Relaxed structures from a DFT study of gaseous MoCl5(NiPr2); name: pentachloro(diisopropylamido)molybdenum

They can include metastable forms and fragments. An ion may have rearranged or come apart. Learned potentials proposed many of the starting structures.

The neutral form of MoCl5(NiPr2) (6 C, 5 Cl, 14 H, 1 Mo and 1 N atoms, singlet), relaxed in ωB97X-D3(BJ):
27
pbc="F F F"
Mo -2.471 0.336 -1.01
Cl -4.537 0.614 -1.854
Cl -3.436 -0.328 0.979
Cl -2.092 2.408 -0.159
Cl -2.094 -1.838 -1.551
Cl -1.608 1.013 -3.042
C 1.619 -1.341 -0.683
C 0.682 -0.204 -1.093
C 1.434 1.104 -1.401
N -0.432 0.061 -0.178
C -0.241 0.146 1.272
C -0.242 -1.266 1.887
C 0.947 0.991 1.733
H 2.213 -1.112 0.212
H 1.062 -2.273 -0.516
H 2.32 -1.511 -1.513
H 0.202 -0.51 -2.03
H 2.137 1.378 -0.604
H 2.005 0.959 -2.33
H 0.731 1.933 -1.564
H -1.146 0.642 1.639
H -0.464 -1.17 2.961
H 0.728 -1.768 1.78
H -1.024 -1.891 1.437
H 0.891 1.073 2.83
H 1.92 0.547 1.483
H 0.896 2.007 1.317

The cation of MoCl5(NiPr2) (6 C, 5 Cl, 14 H, 1 Mo and 1 N atoms, charge +1, doublet), relaxed in ωB97X-D3(BJ):
27
pbc="F F F"
Mo -2.32 -0.872 -1.075
Cl -4.198 -0.269 -2.035
Cl -3.334 -0.757 0.958
Cl -1.564 1.553 -0.843
Cl -2.035 -3.026 -0.798
Cl -1.337 -1.028 -3.122
C 1.463 -1.098 -0.945
C 0.728 0.221 -1.138
C 1.631 1.442 -1.006
N -0.555 0.235 -0.286
C -0.431 0.323 1.247
C -0.052 -1.032 1.834
C 0.446 1.454 1.766
H 2.057 -1.117 -0.023
H 0.786 -1.963 -0.96
H 2.159 -1.212 -1.788
H 0.326 0.239 -2.152
H 2.295 1.408 -0.135
H 2.268 1.454 -1.903
H 1.072 2.388 -1.001
H -1.457 0.545 1.546
H -0.319 -1.01 2.901
H 1.022 -1.238 1.767
H -0.607 -1.864 1.381
H 0.195 1.58 2.83
H 1.517 1.229 1.709
H 0.244 2.414 1.271

The anion of MoCl5(NiPr2) (6 C, 5 Cl, 14 H, 1 Mo and 1 N atoms, charge -1, doublet), relaxed in ωB97X-D3(BJ):
27
pbc="F F F"
Mo -2.273 0.3 -0.896
Cl -4.494 0.586 -1.769
Cl -2.374 2.487 -0.043
Cl -1.48 1.16 -2.928
Cl -3.271 -0.532 1.057
Cl -2.253 -1.874 -1.787
C 1.346 -1.642 -0.53
C 0.593 -0.427 -1.073
C 1.548 0.683 -1.536
N -0.487 0.066 -0.193
C -0.207 0.38 1.225
C -0.1 -0.873 2.108
C 0.969 1.334 1.442
H 2.022 -1.386 0.3
H 0.646 -2.423 -0.201
H 1.963 -2.059 -1.343
H 0.07 -0.773 -1.97
H 2.344 0.892 -0.807
H 2.028 0.365 -2.476
H 0.993 1.608 -1.744
H -1.099 0.917 1.562
H -0.319 -0.588 3.15
H 0.903 -1.323 2.088
H -0.842 -1.623 1.806
H 0.952 1.668 2.492
H 1.943 0.854 1.263
H 0.879 2.222 0.801

The neutral form of MoCl4(NiPr2) (6 C, 4 Cl, 14 H, 1 Mo and 1 N atoms, doublet), relaxed in ωB97X-D3(BJ):
26
pbc="F F F"
Mo -0.321 -0.422 2.083
Cl -0.178 -2.747 1.841
Cl -2.353 -0.77 3.028
Cl 1.538 -0.506 3.323
Cl -0.554 1.821 2.714
C -1.711 1.341 -0.908
C -1.414 -0.052 -0.361
C -1.498 -1.181 -1.384
N -0.095 -0.068 0.315
C 1.145 0.183 -0.451
C 2.048 -1.048 -0.418
C 1.833 1.45 0.052
H -2.733 1.365 -1.313
H -1.019 1.607 -1.722
H -1.631 2.093 -0.11
H -2.159 -0.264 0.43
H -2.514 -1.222 -1.802
H -1.274 -2.147 -0.909
H -0.796 -1.019 -2.217
H 0.813 0.35 -1.487
H 2.914 -0.881 -1.076
H 2.416 -1.24 0.6
H 1.51 -1.945 -0.758
H 1.145 2.307 0.042
H 2.695 1.677 -0.593
H 2.195 1.32 1.083

The cation of MoCl4(NiPr2) (6 C, 4 Cl, 14 H, 1 Mo and 1 N atoms, charge +1, singlet), relaxed in ωB97X-D3(BJ):
26
pbc="F F F"
Mo -0.266 0.768 2.001
Cl 1.586 1.264 3.043
Cl -0.277 -1.298 2.955
Cl -0.481 2.923 1.306
Cl -2.232 1.069 3.013
C -1.669 0.729 -1.484
C -1.442 -0.174 -0.275
C -1.557 -1.671 -0.548
N -0.105 0.124 0.33
C 1.142 -0.127 -0.459
C 1.992 -1.197 0.22
C 1.879 1.185 -0.714
H -2.696 0.574 -1.845
H -0.983 0.482 -2.307
H -1.554 1.79 -1.221
H -2.188 0.091 0.497
H -2.582 -1.885 -0.885
H -1.363 -2.262 0.358
H -0.869 -1.99 -1.344
H 0.771 -0.52 -1.416
H 2.826 -1.452 -0.449
H 2.419 -0.837 1.168
H 1.414 -2.11 0.418
H 1.221 1.939 -1.168
H 2.709 0.987 -1.407
H 2.304 1.6 0.212

The anion of MoCl4(NiPr2) (6 C, 4 Cl, 14 H, 1 Mo and 1 N atoms, charge -1, triplet), relaxed in ωB97X-D3(BJ):
26
pbc="F F F"
Mo 0.246 -1.322 1.869
Cl 2.476 -2.175 1.544
Cl -0.474 -3.5 1.349
Cl 1.12 0.167 3.466
Cl -1.906 -0.961 2.844
C -1.901 -1.169 -0.757
C -1.062 0.074 -0.467
C -1.903 1.191 0.157
N 0.14 -0.244 0.339
C 1.401 0.368 -0.147
C 1.316 1.891 -0.252
C 1.865 -0.301 -1.442
H -2.708 -0.91 -1.463
H -2.353 -1.565 0.162
H -1.282 -1.964 -1.198
H -0.682 0.439 -1.436
H -2.74 1.442 -0.516
H -1.311 2.101 0.323
H -2.311 0.866 1.123
H 2.152 0.145 0.62
H 2.314 2.29 -0.499
H 0.62 2.226 -1.038
H 1.005 2.323 0.711
H 1.961 -1.385 -1.281
H 2.851 0.093 -1.737
H 1.166 -0.121 -2.275
